First-principles data

When the transition state in the aqueous oxidation of the Ge-H bond of GeH(SiH3)2-H (a cluster model of SiGe) by ClO⁻ (3 further explicit waters, etchant at 1 mol/L, one-step oxidation; at this point: Ge-O forms, H-O forms, Ge-H breaks and O-Cl breaks) is calculated with B3LYP-D4/C-PCM, the length of the Ge–H bond to the leaving group is 1.658 Å, the absolute value of the imaginary frequency is 635 cm-1, the bond-forming Ge–O distance is 2.928 Å and the forming bond–leaving group bond angle is 7 degrees.